Calculated properties

Within DFT (PBEsol), vanadium(III) nitride (VN) (P63/mmc) (under biaxial strain of -3% in the (0001) plane) is found to have a N(E) within ~0.2 eV of EF of 0.320 states/eV per atom, a mean magnitude of the group velocity on the Fermi surface of 3.381 10⁵ m/s, a strain-induced change in total energy of 35.52 meV atom⁻¹ and a mean in-plane normal stress in the tension-positive convention of -23.94 GPa. Within HSEsol, zinc-blende indium mononitride (uniaxial strain ∥ [111]: +1%) is found to have a computed electronic band gap of 0.30 eV. Experimentally, unstrained InN (zincblende, F-43m) has a band gap of 0.61 eV (direct). Within Vashishta (force field), wurtzite indium monophosphide (uniaxial [0001] strain of +4.5%, laterally clamped) is found to have a frequency of the lowest Γ-point optical mode (negative values denote imaginary frequencies) of 64.62 cm-1. Within CHGNet 0.3.0 (machine-learned potential), a 2D sheet of Hf2ZrS2Se4 (+1.5% in-plane uniaxial strain perpendicular to the shortest lattice vector) is found to have a frequency of the lowest Γ-point optical mode (negative values denote imaginary frequencies) of 46.11 cm-1. A sheet of Hf4SeS3Te4 (+1% biaxial strain in its plane) was studied in DFT (PBEsol) (remark: doubtful), where its work function Φ equals 4.69 eV. CdMnS2 (Cm) was studied in r2SCAN meta-GGA, where its largest atomic spin magnetic moment equals 4.250 μB. CuAl (P-6m2) was studied in EAM (force field) (remark: doubtful: it relaxed to a cell whose proportions differ from the given one's by over 8%; without LO-TO splitting), where its highest phonon wavenumber at q = 0 (without LO–TO splitting) equals 285 cm-1. Within PBE+D3(BJ), Al2B4N5Sb (P3m1) is found to have a N(E) within ~0.4 eV of EF of 0.210 states/eV per atom.